Simulation summary

## MgWO4 [C2/c]
r2SCAN+rVV10 results
c_V(298 K): 0.395 kJ/(kg K)

## Na3SbO4 [P2/c], at T = 600 K
r2SCAN results
κ_ph ∥ a: 1.8 W/mK
phonon thermal conductivity along b: 1.5 W/mK
κ_ph ∥ c: 2.1 W/mK

## CaY2Te4 [P2/m]
r2SCAN+rVV10 results
centroid of the Ca-projected phonon DOS: 160 cm-1
centroid of the Y-projected phonon DOS: 132 cm-1
centroid of the Te-projected phonon DOS: 98 cm-1

## Zr2Fe3Ge [P6_3/mmc]
PBEsol results
intrinsic resistivity at 300 K: 33.0 μΩ cm

## SrNb2O6 [C2/m]
r2SCAN results
position of the strongest infrared absorption band: 686 cm-1
intensity of the strongest IR band: 2605 km/mol
IR intensity summed over all modes: 10207 km/mol
ω_LO,max: 893 cm-1

## TiFeRhAl [F-43m], electrons
r2SCAN + spin-orbit coupling results
remark: The undoped crystal's own electrons and holes change the coefficient by 10 μV/K or more up to 10¹⁸ per cm³ at 300 K, up to 10¹⁹ at 600 K and up to 10²⁰ at 900 K, and the second set's often at heavier doping and lower temperature too. Those values, of which some even have their sign reversed, hang on the gap, and on giving electrons and holes the same relaxation time. HSE06 gives these bands a gap of 1.28 eV
thermopower at 900 K for a doping level of 1e+18 cm⁻³: 51 μV/K
thermopower at 900 K for a doping level of 1e+19 cm⁻³: 21 μV/K
thermopower at 900 K for a doping level of 1e+20 cm⁻³: -222 μV/K
thermopower at 900 K for a doping level of 1e+21 cm⁻³: -209 μV/K

## Y2Be2FeSi2O10 [P2_1/c], at T = 300 K
r2SCAN+U results
κ_ph ∥ a: 6.7 W/mK
phonon thermal conductivity along b: 5.7 W/mK
κ_ph ∥ c: 6.1 W/mK

## eveite (Mn2(AsO4)(OH))
r2SCAN+U results
centroid of the Mn-projected phonon DOS: 189 cm-1
centroid of the H-projected phonon DOS: 1661 cm-1
centroid of the As-projected phonon DOS: 328 cm-1
centroid of the O-projected phonon DOS: 434 cm-1